[binary-encounter-Bethe (BEB) theory on Hartree-Fock orbitals with an ωB97M-V threshold] gaseous VOCl2, name: dichlorooxovanadium (remark: not checked against measurements; its ionization threshold is unsure; Hartree-Fock's electronic state may differ from DFT's): electron-impact ionization rate coefficient (Maxwellian electrons, kT = 2 eV) = 1.4e-16 m³/s, electron-impact ionization rate coefficient (Maxwellian electrons, kT = 3 eV) = 1.4e-15 m³/s, electron-impact ionization rate coefficient (Maxwellian electrons, kT = 5 eV) = 1.1e-14 m³/s, electron-impact ionization rate coefficient (Maxwellian electrons, kT = 10 eV) = 6.4e-14 m³/s
[binary-encounter-Bethe (BEB) theory on Hartree-Fock orbitals with an ωB97M-V threshold] gaseous Mo(N2), name: (dinitrogen)molybdenum (remark: not checked against measurements; Hartree-Fock's electronic state may differ from DFT's): electron-impact ionization rate coefficient (Maxwellian electrons, kT = 2 eV) = 1.3e-15 m³/s, electron-impact ionization rate coefficient (Maxwellian electrons, kT = 3 eV) = 6e-15 m³/s, electron-impact ionization rate coefficient (Maxwellian electrons, kT = 5 eV) = 2.4e-14 m³/s, electron-impact ionization rate coefficient (Maxwellian electrons, kT = 10 eV) = 8.6e-14 m³/s
[binary-encounter-Bethe (BEB) theory on Hartree-Fock orbitals with an ωB97M-V threshold] gaseous Ir(CO)(NO), name: carbonyl(nitrosyl)iridium (remark: not checked against measurements; its ionization threshold is unsure; Hartree-Fock's electronic state may differ from DFT's): electron-impact ionization rate coefficient (Maxwellian electrons, kT = 2 eV) = 4.3e-16 m³/s, electron-impact ionization rate coefficient (Maxwellian electrons, kT = 3 eV) = 3e-15 m³/s, electron-impact ionization rate coefficient (Maxwellian electrons, kT = 5 eV) = 1.7e-14 m³/s, electron-impact ionization rate coefficient (Maxwellian electrons, kT = 10 eV) = 7.9e-14 m³/s
[binary-encounter-Bethe (BEB) theory on Hartree-Fock orbitals with an ωB97M-V threshold] gaseous TeO2(OH)2, name: dihydroxodioxotellurium (remark: not checked against measurements): electron-impact ionization rate coefficient (Maxwellian electrons, kT = 2 eV) = 5.6e-17 m³/s, electron-impact ionization rate coefficient (Maxwellian electrons, kT = 3 eV) = 7e-16 m³/s, electron-impact ionization rate coefficient (Maxwellian electrons, kT = 5 eV) = 6.5e-15 m³/s, electron-impact ionization rate coefficient (Maxwellian electrons, kT = 10 eV) = 4.5e-14 m³/s
[binary-encounter-Bethe (BEB) theory on Hartree-Fock orbitals with an ωB97M-V threshold] gaseous Ru(acac)(CO)2, name: (acetylacetonato)dicarbonylruthenium (remark: not checked against measurements; Hartree-Fock's electronic state may differ from DFT's): electron-impact ionization rate coefficient (Maxwellian electrons, kT = 2 eV) = 5.4e-16 m³/s, electron-impact ionization rate coefficient (Maxwellian electrons, kT = 3 eV) = 4e-15 m³/s, electron-impact ionization rate coefficient (Maxwellian electrons, kT = 5 eV) = 2.6e-14 m³/s, electron-impact ionization rate coefficient (Maxwellian electrons, kT = 10 eV) = 1.4e-13 m³/s
[binary-encounter-Bethe (BEB) theory on Hartree-Fock orbitals with an ωB97M-V threshold] gaseous GaMe2(NSi2H6), name: (disilylamido)dimethylgallium (remark: not checked against measurements): electron-impact ionization rate coefficient (Maxwellian electrons, kT = 2 eV) = 3.9e-16 m³/s, electron-impact ionization rate coefficient (Maxwellian electrons, kT = 3 eV) = 3.4e-15 m³/s, electron-impact ionization rate coefficient (Maxwellian electrons, kT = 5 eV) = 2.4e-14 m³/s, electron-impact ionization rate coefficient (Maxwellian electrons, kT = 10 eV) = 1.3e-13 m³/s
[binary-encounter-Bethe (BEB) theory on Hartree-Fock orbitals with an ωB97M-V threshold] gaseous AlMe2(SiMe3), name: dimethyl(trimethylsilyl)aluminium (remark: not checked against measurements): electron-impact ionization rate coefficient (Maxwellian electrons, kT = 2 eV) = 7.3e-16 m³/s, electron-impact ionization rate coefficient (Maxwellian electrons, kT = 3 eV) = 5.1e-15 m³/s, electron-impact ionization rate coefficient (Maxwellian electrons, kT = 5 eV) = 3.1e-14 m³/s, electron-impact ionization rate coefficient (Maxwellian electrons, kT = 10 eV) = 1.6e-13 m³/s
[binary-encounter-Bethe (BEB) theory on Hartree-Fock orbitals with an ωB97M-V threshold] gaseous HfMe(NMe2), name: (dimethylamido)(methyl)hafnium (remark: not checked against measurements; Hartree-Fock's electronic state may differ from DFT's; the spin-orbit correction may lower a closed shell slightly too much): electron-impact ionization rate coefficient (Maxwellian electrons, kT = 2 eV) = 2.3e-15 m³/s, electron-impact ionization rate coefficient (Maxwellian electrons, kT = 3 eV) = 9.9e-15 m³/s, electron-impact ionization rate coefficient (Maxwellian electrons, kT = 5 eV) = 3.9e-14 m³/s, electron-impact ionization rate coefficient (Maxwellian electrons, kT = 10 eV) = 1.5e-13 m³/s
[binary-encounter-Bethe (BEB) theory on Hartree-Fock orbitals with an ωB97M-V threshold] gaseous Pt(O2CH), name: (formato)platinum (remark: not checked against measurements; its ionization threshold is unsure; Hartree-Fock's electronic state may differ from DFT's): electron-impact ionization rate coefficient (Maxwellian electrons, kT = 2 eV) = 2.4e-16 m³/s, electron-impact ionization rate coefficient (Maxwellian electrons, kT = 3 eV) = 2e-15 m³/s, electron-impact ionization rate coefficient (Maxwellian electrons, kT = 5 eV) = 1.3e-14 m³/s, electron-impact ionization rate coefficient (Maxwellian electrons, kT = 10 eV) = 7.1e-14 m³/s
[binary-encounter-Bethe (BEB) theory on Hartree-Fock orbitals with an ωB97M-V threshold] gaseous TiHCl, name: chlorohydridotitanium (remark: not checked against measurements; Hartree-Fock's electronic state may differ from DFT's): electron-impact ionization rate coefficient (Maxwellian electrons, kT = 2 eV) = 3.3e-16 m³/s, electron-impact ionization rate coefficient (Maxwellian electrons, kT = 3 eV) = 2.3e-15 m³/s, electron-impact ionization rate coefficient (Maxwellian electrons, kT = 5 eV) = 1.4e-14 m³/s, electron-impact ionization rate coefficient (Maxwellian electrons, kT = 10 eV) = 6.2e-14 m³/s
[binary-encounter-Bethe (BEB) theory on Hartree-Fock orbitals with an ωB97M-V threshold] gaseous NbF2, name: niobium difluoride (remark: not checked against measurements; Hartree-Fock's electronic state may differ from DFT's): electron-impact ionization rate coefficient (Maxwellian electrons, kT = 2 eV) = 3.1e-16 m³/s, electron-impact ionization rate coefficient (Maxwellian electrons, kT = 3 eV) = 1.8e-15 m³/s, electron-impact ionization rate coefficient (Maxwellian electrons, kT = 5 eV) = 9.3e-15 m³/s, electron-impact ionization rate coefficient (Maxwellian electrons, kT = 10 eV) = 4.3e-14 m³/s
[binary-encounter-Bethe (BEB) theory on Hartree-Fock orbitals with an ωB97M-V threshold] gaseous FeCl2, name: iron dichloride (remark: not checked against measurements; Hartree-Fock's electronic state may differ from DFT's): electron-impact ionization rate coefficient (Maxwellian electrons, kT = 2 eV) = 1.8e-16 m³/s, electron-impact ionization rate coefficient (Maxwellian electrons, kT = 3 eV) = 1.8e-15 m³/s, electron-impact ionization rate coefficient (Maxwellian electrons, kT = 5 eV) = 1.3e-14 m³/s, electron-impact ionization rate coefficient (Maxwellian electrons, kT = 10 eV) = 6.7e-14 m³/s
[binary-encounter-Bethe (BEB) theory on Hartree-Fock orbitals with an ωB97M-V threshold] gaseous RuBr4, name: ruthenium tetrabromide (remark: not checked against measurements; Hartree-Fock's electronic state may differ from DFT's): electron-impact ionization rate coefficient (Maxwellian electrons, kT = 2 eV) = 6.1e-16 m³/s, electron-impact ionization rate coefficient (Maxwellian electrons, kT = 3 eV) = 4.8e-15 m³/s, electron-impact ionization rate coefficient (Maxwellian electrons, kT = 5 eV) = 3.1e-14 m³/s, electron-impact ionization rate coefficient (Maxwellian electrons, kT = 10 eV) = 1.5e-13 m³/s
[binary-encounter-Bethe (BEB) theory on Hartree-Fock orbitals with an ωB97M-V threshold] gaseous SO2(OH), name: hydroxodioxosulfur (remark: not checked against measurements): electron-impact ionization rate coefficient (Maxwellian electrons, kT = 2 eV) = 3.9e-17 m³/s, electron-impact ionization rate coefficient (Maxwellian electrons, kT = 3 eV) = 4.6e-16 m³/s, electron-impact ionization rate coefficient (Maxwellian electrons, kT = 5 eV) = 4.2e-15 m³/s, electron-impact ionization rate coefficient (Maxwellian electrons, kT = 10 eV) = 3e-14 m³/s
[binary-encounter-Bethe (BEB) theory on Hartree-Fock orbitals with an ωB97M-V threshold] gaseous PtMe3(OH), name: hydroxotrimethylplatinum (remark: not checked against measurements; Hartree-Fock's electronic state may differ from DFT's): electron-impact ionization rate coefficient (Maxwellian electrons, kT = 2 eV) = 3.3e-16 m³/s, electron-impact ionization rate coefficient (Maxwellian electrons, kT = 3 eV) = 2.8e-15 m³/s, electron-impact ionization rate coefficient (Maxwellian electrons, kT = 5 eV) = 1.9e-14 m³/s, electron-impact ionization rate coefficient (Maxwellian electrons, kT = 10 eV) = 1.1e-13 m³/s
[binary-encounter-Bethe (BEB) theory on Hartree-Fock orbitals with an ωB97M-V threshold] gaseous ZrCp(NMe2), name: (cyclopentadienyl)(dimethylamido)zirconium (remark: not checked against measurements; Hartree-Fock's electronic state may differ from DFT's): electron-impact ionization rate coefficient (Maxwellian electrons, kT = 2 eV) = 3e-15 m³/s, electron-impact ionization rate coefficient (Maxwellian electrons, kT = 3 eV) = 1.3e-14 m³/s, electron-impact ionization rate coefficient (Maxwellian electrons, kT = 5 eV) = 5.2e-14 m³/s, electron-impact ionization rate coefficient (Maxwellian electrons, kT = 10 eV) = 2e-13 m³/s
[binary-encounter-Bethe (BEB) theory on Hartree-Fock orbitals with an ωB97M-V threshold] gaseous AlMe(OEt), name: ethoxo(methyl)aluminium (remark: not checked against measurements): electron-impact ionization rate coefficient (Maxwellian electrons, kT = 2 eV) = 7.2e-16 m³/s, electron-impact ionization rate coefficient (Maxwellian electrons, kT = 3 eV) = 3.9e-15 m³/s, electron-impact ionization rate coefficient (Maxwellian electrons, kT = 5 eV) = 2e-14 m³/s, electron-impact ionization rate coefficient (Maxwellian electrons, kT = 10 eV) = 9.5e-14 m³/s
[binary-encounter-Bethe (BEB) theory on Hartree-Fock orbitals with an ωB97M-V threshold] gaseous CoH(CO)3, name: tricarbonylhydridocobalt (remark: not checked against measurements; its ionization threshold is unsure; Hartree-Fock's electronic state may differ from DFT's): electron-impact ionization rate coefficient (Maxwellian electrons, kT = 2 eV) = 4.4e-16 m³/s, electron-impact ionization rate coefficient (Maxwellian electrons, kT = 3 eV) = 2.4e-15 m³/s, electron-impact ionization rate coefficient (Maxwellian electrons, kT = 5 eV) = 1.2e-14 m³/s, electron-impact ionization rate coefficient (Maxwellian electrons, kT = 10 eV) = 6.4e-14 m³/s
[binary-encounter-Bethe (BEB) theory on Hartree-Fock orbitals with an ωB97M-V threshold] gaseous SiCl2(OSiH3), name: dichloro(siloxo)silicon (remark: not checked against measurements): electron-impact ionization rate coefficient (Maxwellian electrons, kT = 2 eV) = 2.8e-16 m³/s, electron-impact ionization rate coefficient (Maxwellian electrons, kT = 3 eV) = 2.3e-15 m³/s, electron-impact ionization rate coefficient (Maxwellian electrons, kT = 5 eV) = 1.6e-14 m³/s, electron-impact ionization rate coefficient (Maxwellian electrons, kT = 10 eV) = 9.1e-14 m³/s
[binary-encounter-Bethe (BEB) theory on Hartree-Fock orbitals with an ωB97M-V threshold] gaseous ZrEtCl, name: chloro(ethyl)zirconium (remark: not checked against measurements; Hartree-Fock's electronic state may differ from DFT's; a ground state's spin is unsure): electron-impact ionization rate coefficient (Maxwellian electrons, kT = 2 eV) = 1.4e-15 m³/s, electron-impact ionization rate coefficient (Maxwellian electrons, kT = 3 eV) = 6.5e-15 m³/s, electron-impact ionization rate coefficient (Maxwellian electrons, kT = 5 eV) = 3e-14 m³/s, electron-impact ionization rate coefficient (Maxwellian electrons, kT = 10 eV) = 1.2e-13 m³/s
[binary-encounter-Bethe (BEB) theory on Hartree-Fock orbitals with an ωB97M-V threshold] gaseous SiMe3(CF3), name: trimethyl(trifluoromethyl)silane (remark: not checked against measurements): electron-impact ionization rate coefficient (Maxwellian electrons, kT = 2 eV) = 1.6e-16 m³/s, electron-impact ionization rate coefficient (Maxwellian electrons, kT = 3 eV) = 1.7e-15 m³/s, electron-impact ionization rate coefficient (Maxwellian electrons, kT = 5 eV) = 1.4e-14 m³/s, electron-impact ionization rate coefficient (Maxwellian electrons, kT = 10 eV) = 8.5e-14 m³/s
[binary-encounter-Bethe (BEB) theory on Hartree-Fock orbitals with an ωB97M-V threshold] gaseous InH(NMe2), name: (dimethylamido)hydridoindium (remark: not checked against measurements): electron-impact ionization rate coefficient (Maxwellian electrons, kT = 2 eV) = 7e-16 m³/s, electron-impact ionization rate coefficient (Maxwellian electrons, kT = 3 eV) = 4e-15 m³/s, electron-impact ionization rate coefficient (Maxwellian electrons, kT = 5 eV) = 2.1e-14 m³/s, electron-impact ionization rate coefficient (Maxwellian electrons, kT = 10 eV) = 9.3e-14 m³/s
[binary-encounter-Bethe (BEB) theory on Hartree-Fock orbitals with an ωB97M-V threshold] gaseous BCl2(NSi2H6), name: dichloro(disilylamino)borane (remark: not checked against measurements): electron-impact ionization rate coefficient (Maxwellian electrons, kT = 2 eV) = 2.4e-16 m³/s, electron-impact ionization rate coefficient (Maxwellian electrons, kT = 3 eV) = 2.5e-15 m³/s, electron-impact ionization rate coefficient (Maxwellian electrons, kT = 5 eV) = 2e-14 m³/s, electron-impact ionization rate coefficient (Maxwellian electrons, kT = 10 eV) = 1.1e-13 m³/s
[binary-encounter-Bethe (BEB) theory on Hartree-Fock orbitals with an ωB97M-V threshold] gaseous MoCp2(OH), name: bis(cyclopentadienyl)(hydroxo)molybdenum (remark: not checked against measurements; Hartree-Fock's electronic state may differ from DFT's): electron-impact ionization rate coefficient (Maxwellian electrons, kT = 2 eV) = 1.9e-15 m³/s, electron-impact ionization rate coefficient (Maxwellian electrons, kT = 3 eV) = 9.9e-15 m³/s, electron-impact ionization rate coefficient (Maxwellian electrons, kT = 5 eV) = 4.8e-14 m³/s, electron-impact ionization rate coefficient (Maxwellian electrons, kT = 10 eV) = 2.1e-13 m³/s
[binary-encounter-Bethe (BEB) theory on Hartree-Fock orbitals with an ωB97M-V threshold] gaseous CoF4, name: cobalt tetrafluoride (remark: not checked against measurements; Hartree-Fock's electronic state may differ from DFT's): electron-impact ionization rate coefficient (Maxwellian electrons, kT = 2 eV) = 7e-18 m³/s, electron-impact ionization rate coefficient (Maxwellian electrons, kT = 3 eV) = 1.5e-16 m³/s, electron-impact ionization rate coefficient (Maxwellian electrons, kT = 5 eV) = 2.1e-15 m³/s, electron-impact ionization rate coefficient (Maxwellian electrons, kT = 10 eV) = 2e-14 m³/s
[binary-encounter-Bethe (BEB) theory on Hartree-Fock orbitals with an ωB97M-V threshold] gaseous SeH(CF3), name: hydrido(trifluoromethyl)selenium (remark: not checked against measurements): electron-impact ionization rate coefficient (Maxwellian electrons, kT = 2 eV) = 1.5e-16 m³/s, electron-impact ionization rate coefficient (Maxwellian electrons, kT = 3 eV) = 1.2e-15 m³/s, electron-impact ionization rate coefficient (Maxwellian electrons, kT = 5 eV) = 8.1e-15 m³/s, electron-impact ionization rate coefficient (Maxwellian electrons, kT = 10 eV) = 4.5e-14 m³/s
[binary-encounter-Bethe (BEB) theory on Hartree-Fock orbitals with an ωB97M-V threshold] gaseous IrCp, name: (cyclopentadienyl)iridium (remark: not checked against measurements; Hartree-Fock's electronic state may differ from DFT's): electron-impact ionization rate coefficient (Maxwellian electrons, kT = 2 eV) = 1.4e-15 m³/s, electron-impact ionization rate coefficient (Maxwellian electrons, kT = 3 eV) = 7.4e-15 m³/s, electron-impact ionization rate coefficient (Maxwellian electrons, kT = 5 eV) = 3.4e-14 m³/s, electron-impact ionization rate coefficient (Maxwellian electrons, kT = 10 eV) = 1.4e-13 m³/s
[binary-encounter-Bethe (BEB) theory on Hartree-Fock orbitals with an ωB97M-V threshold] gaseous MoCl(OMe), name: chloro(methoxo)molybdenum (remark: not checked against measurements; Hartree-Fock's electronic state may differ from DFT's): electron-impact ionization rate coefficient (Maxwellian electrons, kT = 2 eV) = 4.1e-16 m³/s, electron-impact ionization rate coefficient (Maxwellian electrons, kT = 3 eV) = 2.9e-15 m³/s, electron-impact ionization rate coefficient (Maxwellian electrons, kT = 5 eV) = 1.8e-14 m³/s, electron-impact ionization rate coefficient (Maxwellian electrons, kT = 10 eV) = 8.7e-14 m³/s
[binary-encounter-Bethe (BEB) theory on Hartree-Fock orbitals with an ωB97M-V threshold] gaseous Fe(OH), name: hydroxoiron (remark: not checked against measurements; Hartree-Fock's electronic state may differ from DFT's; a ground state's spin is unsure): electron-impact ionization rate coefficient (Maxwellian electrons, kT = 2 eV) = 4.9e-16 m³/s, electron-impact ionization rate coefficient (Maxwellian electrons, kT = 3 eV) = 2.5e-15 m³/s, electron-impact ionization rate coefficient (Maxwellian electrons, kT = 5 eV) = 1.1e-14 m³/s, electron-impact ionization rate coefficient (Maxwellian electrons, kT = 10 eV) = 4.5e-14 m³/s
[binary-encounter-Bethe (BEB) theory on Hartree-Fock orbitals with an ωB97M-V threshold] gaseous IrO2(OH), name: hydroxodioxoiridium (remark: not checked against measurements; its ionization threshold is unsure; Hartree-Fock's electronic state may differ from DFT's): electron-impact ionization rate coefficient (Maxwellian electrons, kT = 2 eV) = 7.3e-17 m³/s, electron-impact ionization rate coefficient (Maxwellian electrons, kT = 3 eV) = 7.8e-16 m³/s, electron-impact ionization rate coefficient (Maxwellian electrons, kT = 5 eV) = 6.6e-15 m³/s, electron-impact ionization rate coefficient (Maxwellian electrons, kT = 10 eV) = 4.3e-14 m³/s
[binary-encounter-Bethe (BEB) theory on Hartree-Fock orbitals with an ωB97M-V threshold] gaseous IrH(PF3)3, name: hydridotris(trifluorophosphine)iridium (remark: not checked against measurements; Hartree-Fock's electronic state may differ from DFT's): electron-impact ionization rate coefficient (Maxwellian electrons, kT = 2 eV) = 3.3e-16 m³/s, electron-impact ionization rate coefficient (Maxwellian electrons, kT = 3 eV) = 2.5e-15 m³/s, electron-impact ionization rate coefficient (Maxwellian electrons, kT = 5 eV) = 1.7e-14 m³/s, electron-impact ionization rate coefficient (Maxwellian electrons, kT = 10 eV) = 1e-13 m³/s
[binary-encounter-Bethe (BEB) theory on Hartree-Fock orbitals with an ωB97M-V threshold] gaseous GeCl3(dmp), name: trichloro(3-dimethylaminopropyl)germane (remark: not checked against measurements): electron-impact ionization rate coefficient (Maxwellian electrons, kT = 2 eV) = 4.7e-16 m³/s, electron-impact ionization rate coefficient (Maxwellian electrons, kT = 3 eV) = 4.2e-15 m³/s, electron-impact ionization rate coefficient (Maxwellian electrons, kT = 5 eV) = 3.1e-14 m³/s, electron-impact ionization rate coefficient (Maxwellian electrons, kT = 10 eV) = 1.7e-13 m³/s